| Compound | Case | Functional | Result |
|---|---|---|---|
| (10-10) face of GaN with all outermost Ga singly NH2-terminated and all outermost N singly H-terminated | reaction N-GaMe2* + N → N-GaMe(CH2)* + NH (hydrogen abstraction by a radical; following N-H* + GaMe3 → N-GaMe2* + CH4; the grafted Ga is bonded to one N and one NH2 of the surface), computational cell spanning 0.99 nm^2 | r²SCAN+rVV10 | ΔZPE‡ relative to the adsorbed pre-reaction complex -0.18 eV; ΔE_ZPE of the TS, referenced to infinitely separated reactants -0.17 eV; zero-point contribution to the reaction energy, with reactants and products each at infinite separation -0.16 eV |
| alpha-cristobalite SiO2 (101) surface, single silanol coverage 4.9 /nm² | reaction O-Cu(acac)* + N2H4 → O-Cu(NHNH2)* + Hacac (co-reactant's ligand exchange; following O-H* + Cu(acac)2 → O-Cu(acac)* + Hacac; the grafted Cu is bonded to one O of the surface), 1.63 nm² simulation cell | r²SCAN+rVV10 | ΔE_ZPE of the intrinsic activation barrier (adsorbed state → TS) -0.09 eV; ZPE contribution to the saddle-point energy relative to the separated reactants 0.02 eV; zero-point vibrational energy (ZPVE) correction to the adsorption energy of the reactant before it reacts 0.11 eV; ΔE_ZPE of the overall reaction, from separated reactants to separated products 0.02 eV |